First-principles data

Formula & Space group & Case & Theory & Remark & M$_{tot}$ per cell [μ_B] & Largest local spin magnetic moment μ$_{spin}$ [μ_B] \\
\hline
magnesite (MgCO3) & R-3c & neutral Li interstitial, 40-atom cell & TPSS & - & 1 & 0.374 \\
HAl$_{5}$O$_{8}$ & P6$_{3}$mc & tin dopant on an aluminum site (SnAl) (site 2 of 3), site fraction 1/10 & PBE & doubtful & 0.125 & 0.020 \\